Computed values

| crystal | space group | case | functional | result |
|---|---|---|---|---|
| tetragonal LuYTl6 | P4/mmm, tetragonal | - | PET-OMAD-S (machine-learned potential) | mean atomic volume 25.4 Å³ per atom |
| orthorhombic LaPdZn | Pnma, orthorhombic | -2% [001] uniaxial strain | r2SCAN+SOC | DOS within ~0.4 eV of EF 0.646 states/eV per atom |
| orthorhombic Sr4Ag3Sn | Pmm2, orthorhombic | ε_biax = +3% in the (001) plane | r²SCAN | mean atomic volume 33.8 Å³ per atom |
| monoclinic Al7P6Sb | Cm, monoclinic | at 2 GPa | r²SCAN | orientationally averaged effective hole mass (harmonic average) 0.354 m₀ |